DFT results

the rubidium calcium mercury selenide Rb$_{2}$CaHg$_{2}$Se$_{4}$ [C2/m] was studied in r2SCAN+rVV10, where its energy offset between the first and second valence bands equals 0.00 eV.

Within r2SCAN+U+rVV10, the rubidium iron chloride Rb$_{3}$Fe$_{2}$Cl$_{9}$ [P$\bar{3}$m1] is found to have a mean combined spin moment of each Fe atom and the polarization it induces of 5 μ_B.

Within DFT-HSE06, LuPSe$_{4}$ [P$\bar{1}$] is found to have a calculated direct gap E$_{g}$^dir of 2.03 eV and a calculated band gap with SOC of 1.92 eV.

Ag3MgF7 [C2/m] was studied in DFT-r2SCAN, where its average partial charge on silver by Bader partitioning equals 1.12 e, its average partial charge on magnesium by Bader partitioning equals 1.79 e and its average partial charge on fluorine by Bader partitioning equals -0.73 e.

the V-Cr-Ga compound VCr$_{2}$Ga [Ama2] was studied in DFT-r2SCAN, where its logarithmic derivative of the magnetic moment with respect to volume equals 1.36 and its modulus of hydrostatic compression equals 104 GPa.

the La-Co-Bi compound La$_{4}$CoBi [C2/m] was studied in DFT-r2SCAN, where its absorptive part of the interband relative permittivity at 3 eV equals 15 and its absorptive part of the interband relative permittivity at 5 eV equals 7.2.

The 121Sb Mössbauer spectrum of Cs3Sb2(NO3)3F6 [C2/c] was studied in DFT-r2SCAN, where its Sb isomer shift relative to InSb equals -6.31 mm/s, its eQV_zz(Sb) equals 15.27 mm/s, its V$_{zz}$(Sb) equals -34.8 ×10²¹ V/m² and its electric field gradient asymmetry η at the antimony nucleus equals 0.04.

ErPdCu4 [F-43m] was studied in DFT-r2SCAN, where its B$_{0}$ equals 138 GPa.